Computed values

Within HSE06@PBE, orthorhombic Al2AsGaInP3 in #25 is found to have a calculated electronic band gap of 2.08 eV.
Within GGA-PBE, rhombohedral As5Ga4In in #160 is found to have a formation energy of -0.31 eV/atom.